crystal; space group; case; method; remark; result; experiment
La3Te2S (10-10) surface; No. 164; t_film = 11.2 Å; r²SCAN; -; DOS near EF (about ±0.2 eV) 0.801 states/eV per atom; -
LaPtSbO6; No. 149; -; HSE06; -; calculated Eg^dir 4.356 eV; -
HfPdSi; No. 189; -; HSE06; -; calculated bandgap 0.0 eV; -
CaY2As2 (100) surface; No. 127; t_film = 7.8 Å; v2-sregTM; -; electron affinity (EA) 3.4 eV; -
NbPtAg4; No. 10; -; PET-MAD-S 1.6 (machine-learned potential); -; compression modulus 129 GPa; -
Fe6Ga (0001) surface; No. 166; t_film = 17.1 Å; HSE06; -; total magnetic moment per atom 2.4 μ_B/atom; -
Ba2AuAg3Sn4; No. 115; neutral vacant Ag site (5-fold site), 30-atom simulation cell, with respect to the elemental phases; PBEsol; doubtful: it relaxed to a cell whose proportions differ from the given one's by over 8%; E_f 0.8 eV; -
SnGeO3; P21/c; sheet, 2 layers; r2SCAN+rVV10; -; cleavage energy 0.2 J m-2; -
MnHfF6 (10-10) surface; No. 148; t_film = 6.7 Å; PBEsol+U; -; total magnetic moment per atom 0.6 μ_B/atom; -
Zr4ZnCdO; No. 2; -; SevenNet-0 (machine-learned potential); doubtful: it relaxed to a cell whose proportions differ from the given one's by over 8%; E_f -0.6 eV atom⁻¹; -
kotulskite (palladium monotelluride); -; (10-10) slab, t_film = 7.2 Å; HSE03; -; calculated bandgap 0.0 eV; bulk PdTe (NiAs type, P63/mmc): band gap = 0 eV (a metal, no gap)
V2PdAuS4; P-3m1; Ta substituting for V, 1 in 8; r²SCAN; -; DOS near EF (about ±0.4 eV) 0.403 states/eV per atom; -
RuPdP (110) surface; No. 216; t_film = 3.9 Å; r²SCAN; -; DOS near EF (about ±0.2 eV) 1.030 states/eV per atom; -
Sc5In2Al; I4/mmm; (100) surface, 11.1 Å film; r²SCAN; -; surface energy γ 1.2 J m-2; -
antarcticite (CaH12O6Cl2); -; N dopant on an O site (3-fold site), site fraction 1/12; HSE06; -; "calculated maximum bandgap in the neighbourhood of the Fermi energy 3.804 eV; calculated electronic gap between occupied and empty levels 3.804 eV; M_tot per cell 1 Bohr magnetons"; -
PdAu; -; (100) slab, approximately 9 Å in thickness, {0001}-oriented in the parent hexagonal frame, mercury in place of the outermost gold; HSE06; doubtful: the cells may differ in a second way, such as a distortion that only some of them made, so their differences needn't come from the stated change; work function φ 4.6 eV; -
Sc2Ag2Al (110) surface; No. 65; t_film = 12.6 Å; PBEsol; -; surface energy γ 1.6 J m-2; -
Ir2Co4Pt (100) surface; No. 44; t_film = 3.9 Å; PBEsol; -; "average nearest-neighbour interatomic distance 2.411 Å; film thickness (nucleus to nucleus) 2.655 Å; shortest interatomic contact 2.275 Å"; -
SrZn5; No. 191; Pd dopant on a Zn site (6-fold site), site fraction 1/30; HISS; -; DOS near EF (about ±0.4 eV) 0.334 states/eV per atom; -
magnesium acetylide (MgC2); No. 136; Ge dopant on a Mg site, site fraction 1/16; PBEsol; -; substitution energy E_sub 3.9 eV; -
MoPt2Cu; No. 123; Re dopant on a Mo site, site fraction 1/8; HSE06; -; substitution energy E_sub 0.3 eV; -
IrSn4 (100) surface; No. 125; t_film = 6.3 Å; r²SCAN; doubtful; work function φ 4.3 eV; -
SrPt2Cd4; No. 136; Ir dopant on a Pt site, site fraction 1/8; r²SCAN; -; DOS near EF (about ±0.4 eV) 0.360 states/eV per atom; -
ordered ZrGe1.5Si0.5N4; No. 44; -; r²SCAN; -; "a-axis lattice constant 5.960 Å; lattice constant b 6.020 Å; length of lattice vector c 8.682 Å"; -
rock-salt zirconium nitride (001) surface; -; t_film = 9.1 Å; r²SCAN; -; "average nearest-neighbour interatomic distance 2.223 Å; film thickness (nucleus to nucleus) 6.951 Å; shortest interatomic contact 2.151 Å"; -
HfCoPtIn; R3m; Ge substituting for In, 1 in 8; PBEsol; -; substitution energy E_sub 0.2 eV; -
TaPt8 (110) surface; No. 139; t_film = 5.9 Å; BEEF-vdW; doubtful: it includes the strain energy of another functional's geometry; surface energy γ 1.7 J m-2; -
Cs2VCl4Br2; No. 139; Ba dopant on a Cs site, site fraction 1/8; r²SCAN; doubtful; DOS near EF (about ±0.4 eV) 0.250 states/eV per atom; -
HfSTe; P2/m; -; rVV10; -; E_f -1.2 eV atom⁻¹; -
In3Se4; No. 12; -; r2SCAN+SOC; -; DOS near EF (about ±0.2 eV) 0.175 states/eV per atom; -
V3SnGe5; No. 5; -; PET-OMat-S (machine-learned potential); -; volume per atom 16 Å3/atom; -
BaCu2Al3; No. 191; neutral native Al interstitial, 36-atom simulation cell, with respect to the elemental phases; PBEsol; doubtful: a label or description may not fit the structure that was computed; E_f 1.7 eV; -